When Zn4InPbSi2As8 (Amm2) is calculated with PET-OMat-S (machine-learned potential), the transverse sound velocity vt of the polycrystalline aggregate is 2.286 km s⁻¹ and the elastic Debye temperature θD is 261.9 K.
When CrWCo10 (Cm, monoclinic) is calculated with SevenNet-0 (machine-learned potential), the transverse sound velocity vt of the polycrystalline aggregate is 2.399 km s⁻¹ and the elastic Debye temperature θD is 359.0 K.
We ran PET-OMAD-S (machine-learned potential) on In2GaBP4 (Pmm2, orthorhombic) and found that its transverse sound velocity vt of the polycrystalline aggregate is 3.042 km s⁻¹ and its elastic Debye temperature θD is 371.7 K.
When Mg8In6AlCd (I4/mmm, tetragonal) is calculated with MACE-MPA-0 (machine-learned potential), the transverse sound velocity vt of the polycrystalline aggregate is 1.692 km s⁻¹ and the elastic Debye temperature θD is 199.8 K.